First-principles data

Formula & Symmetry & System & Theory & Remark & Result \\
\hline
Ca2N2Sr(11-20) surface & P-3m1, no. 164 & film thickness 9.8 Å & mBEEF & - & ionization potential 3.00 eV \\
YAsSe & Pnma & - & PET-OMAD-S+D3(BJ) (machine-learned potential) & - & energy of formation -1.58 eV per atom \\
Mo2Nb2S5Se3 & P1, no. 1 & P_Se center (site 1 of 3), sublattice concentration 1/6 & r2SCAN & doubtful: it includes the strain energy of another functional's geometry & substitution energy 1.48 eV \\
Lu3Al5O12 & Ia-3d & Ti substituting for Lu, 1 in 12 & HSE06 & - & lattice constant a 11.88 Å; mean distance from the doped site to its 8 nearest neighbours 2.270 Å; change in volume per atom -0.714 % \\
Sn3Y5(101) surface & I4/mcm, no. 140 & film thickness 8.1 Å & r2SCAN & - & mean distance to the nearest neighbour 3.095 Å; distance between the film's outermost nuclei 6.728 Å; shortest distance between two atoms 3.012 Å \\
Ba2O5Sc2 & P4/mmm, no. 123 & Y_Ba center (8-fold site), sublattice concentration 1/8 & N12 & doubtful & net spin moment of the cell 0.185 μB; largest spin moment on one atom 0.007 μB \\
Ta4Co5 & - & (100) film, about 12 Å thick ({110} on the underlying cubic axes), with Rh for the outermost Co & PBEsol & - & density of states within about 0.2 eV of the Fermi level 0.785 states/eV per atom \\
Mo2NbSe6 & - & neutral V_Se center (next to 1 Mo and 2 Nb) in a sheet, 27 atoms per supercell & HSE06+SOC & doubtful & electron affinity 5.25 eV \\